DFT results

| Crystal | Symmetry | Case | Functional | Remark | Result |
|---|---|---|---|---|---|
| CuNaSe$_{2}$ | #14 | - | the study of doping limits (r²SCAN, against HSE06's band edges) | - | lowest Fermi level attainable by p-type doping, referenced to the VBM -0.50 eV |
| Ba$_{3}$BiP | #14 | - | r²SCAN+rVV10 | - | net magnetic moment μ 0.00 μB/atom |
| Mg4VO5 | C2/m | - | r²SCAN+rVV10 | or more | hole effective mass in the heaviest direction 50 m_0 |
| chalcopyrite As$_{2}$GeMg | - | Ir-for-Ge substitution | r²SCAN, against HSE06's band edges | - | E$_{C}$ − E$_{D}$ 0.81 eV; acceptor ionization energy ΔE$_{A}$ from the valence band edge 1.09 eV; min(E$_{T}$ − E$_{V}$, E$_{C}$ − E$_{T}$) for the deepest defect level 0.69 eV |
| CoP$_{3}$Si$_{3}$ | #4 | - | DD-r²SCANH | - | DD-r2SCANH minimum direct gap minus fundamental gap 0.15 eV |
| In$_{3}$PTe$_{3}$(20$\bar{1}$) | #8 | - | DFT (r2SCAN) | - | surface energy 0.41 J/m² |
| AgBHg$_{2}$S$_{4}$(103) | #82 | - | r²SCAN+rVV10 | perhaps lowered by a distortion | surface energy 0.45 J/m² |
| AlCu$_{2}$Pt$_{6}$(301) | #136 | - | DFT (r2SCAN) | - | ΔE_H* (r2SCAN) -0.61 eV; r²SCAN adsorption energy of CO -1.891 eV; r2SCAN adsorption energy of H relative to that of CO 1.28 eV |
| Mo$_{4}$O$_{16}$RaSm$_{2}$ | #15 | - | hybrid DFT (HSE06) | - | cell volume per atom 14.9 Å³ per atom |
| P$_{4}$RuSi$_{4}$ | #1 | - | DFT (r2SCAN) | - | mass density 3.70 g/cm3; energy relative to the most stable decomposition products -76 meV per atom; atomisation energy per atom 4.69 eV atom⁻¹ |
| Ag4Hg3Sn2Se9 | P1 | - | HSE06+D3 | - | theoretical band gap 0.87 eV |
| BaCu$_{2}$Ge | #59 | - | DFT (r2SCAN) | - | theoretical band gap 0.00 eV |
| HfS$_{3}$Tl$_{2}$ | #11 | - | hybrid DFT (HSE06) | - | net magnetic moment μ 0.00 μB/atom |
| CaNi$_{2}$Si$_{2}$(001) | #139 | - | RPA, on RPBE's structures | - | E$_{ads}$^RPA(CO) -1.05 eV |
| C$_{3}$Ti$_{5}$Zr | #12 | - | DFT (r2SCAN) | - | K$_{0}$ 185 GPa |
| La$_{2}$O$_{4}$Sr | #62 | - | hybrid DFT (HSE06) | - | theoretical band gap 4.70 eV |
| Ta3SnC | Cmcm | (130) surface | DFT (r2SCAN) | - | E$_{vac}$ − E$_{F}$ 4.18 eV |
| HgIn$_{2}$Se$_{2}$(0001) | #166 | - | HSE06, as a correction to r²SCAN+rVV10 | - | HSE06 ionization potential 5.57 eV; E$_{vac}$ − E$_{CBM}$ (HSE06, most stable face) 4.53 eV |
| stannite CdCu$_{2}$SiTe$_{4}$ | - | - | hybrid DFT (HSE06) | - | valence band complexity factor N$_{v}$*K* from HSE06 2.0; HSE06 hole effective mass along the lightest direction 0.39 m_0; maximum effective mass of holes over all directions with the HSE06 hybrid functional 0.43 m_0; min[E$_{VB1}$(k) − E$_{VB2}$(k)] for the top two valence bands near the VBM (HSE06) 0.00 eV; assured N$_{v}$*K* for holes (HSE06) 2.0; assured hole density-of-states effective mass (HSE06) 0.67 m_0 |
| Ir$_{2}$Sn$_{3}$(10$\bar{1}$0) | #194 | - | DFT (PBEsol) | - | E$_{vac}$ − E$_{F}$ 4.38 eV |
| Sc11Nb3O24 | P1 | - | r²SCAN+rVV10 | - | E$_{f}$ -3.67 eV atom⁻¹ |
| Hf$_{2}$Sb$_{3}$Sn(111) | #115 | - | r²SCAN+rVV10 | - | E$_{vac}$ − E$_{F}$ 4.43 eV |
| Li$_{3}$O$_{4}$Ta | #13 | - | a fit to the RPA's screening (on r²SCAN's bands) | - | range-separation parameter μ 1.41 Å⁻¹ |
| YNi4Si | Cmmm | (201) surface, no spin | DFT (r2SCAN) | - | E$_{vac}$ − E$_{F}$ 4.21 eV |